Computed values

Q: What does rev-vdW-DF2 give for the band of the antisymmetric Hf-O stretch of O bonded to three Hf (mixed with the skeletal bend at Hf bonded to seven O; one mode per cell) at the reacting site before the step HfCl3* → HfCl2* + Cl* (earlier: HfCl4 dissociates at its bond to Cl) on adsorbate-free (-111) face of monoclinic-phase HfO2 (A_cell = 1.3 nm²) (remark: not checked against measurements)?
A: The infrared intensity I_⊥ (per cell, field perpendicular to the surface plane) is 55 km/mol.

Task: estimate the r2SCAN+rVV10 result for an isolated Pt atom adsorbed at the B-type ledge of Al(111) (triangular microfacet geometry) (remark: the adatom is metastable, as it's lower once it enters or rearranges the surface).
Answer: d_NN(Al) at the step foot 2.35 Å and size of the Hirshfeld local spin moment at the step foot 0.00 μB

Task: estimate the PBEsol ΔSCF on r2SCAN+rVV10 geometries result for a Si atom (bonded to 2 H, and to 3 Co of the surface; one of 2 alike) of intact adsorbed Si2H6 on clean Co(0001) (1.19 nm⁻² coverage) (remark: its lab check passed, but had no case like this; partly dissociated, with a bond stretched by over 18%; at best metastable, as a reacted form is lower).
Answer: Si 2p3/2 binding energy (referenced to the Fermi level, calibrated to one measured line) 99.89 eV

Q: What does optB88-vdW//rev-vdW-DF2 give for Al(N(CH3)2)I2 adsorbed on Al/Cu-terminated η2-CuAl(001) (axes b < c < a) (remark: the same calculation in rev-vdW-DF2 missed its lab check)?
A: The E_ads (negative if bound) is -2.91 eV and the formation energy with Al(s), CH4(g), NH3(g), HI(g) and H2(g) as reference species is -3.50 eV.

Task: estimate the HSE06 result for the (B(Al)–Ca(Al)) defect complex in w-aluminium nitride (charge +1, spin 1, about C1 symmetry, nucleus: Al with 4 N at 1.84 to 1.92 Å, 1.88 Å from the atom with the most spin) (remark: the isotropic part lacks core polarization).
Answer: ²⁷Al principal hyperfine constant A_ii (smallest in magnitude) -23.9 MHz, intermediate-magnitude principal value of the ²⁷Al hyperfine tensor -26.7 MHz and largest-magnitude principal value of the ²⁷Al hyperfine tensor -27.5 MHz

Q: What does r2SCAN+rVV10//rev-vdW-DF2 give for CH3OH* dissociation into CH3* and OH* on Ir(111) with 7.8 preadsorbed CO per nm² (lateral cell area: 1.03 nm²) (remark: the same calculation in rev-vdW-DF2 missed its lab check on clean surfaces' barriers; the layer rearranges into a higher form than its reference, and a lower one may exist; a lower path, on which other bonds change too, may exist)?
A: The reaction barrier measured from the adsorbed reactant is 2.31 eV, the activation energy of the reverse reaction from the separately adsorbed products is 2.01 eV, the transition-state level on the energy profile, with the gas-phase reactant as zero is 1.66 eV and the TS energy shift, covered minus clean surface, gas-referenced is 0.25 eV.

Task: estimate the r2SCAN+rVV10 result for the band of the umbrella of CH3 bonded to C (mixed with the antisymmetric deformation of CH3 bonded to C; the lower in wavenumber of 2 such; 2 modes per cell) at the reacting site after the step ZnEt2 → ZnEt* + Et* on bare Mo(110) (1.1 nm² cell) (remark: the product may have lower forms).
Answer: contribution of the assigned motion to the band 76 %

Q: What does HSE06 give for the (Mg(Si)–C(i)) defect complex in 4H-carborundum (most stable configuration of each charge state) (remark: not checked against measurements)?
A: The lowest principal elastic dipole moment at charge 0 (positive sign: defect expands the lattice) is 15.6 eV, the intermediate eigenvalue of the elastic dipole tensor in charge state 0 (positive for lattice expansion) is 23.0 eV and the maximum eigenvalue of the elastic dipole tensor P_ij for q = 0 (positive = expansive) is 36.7 eV.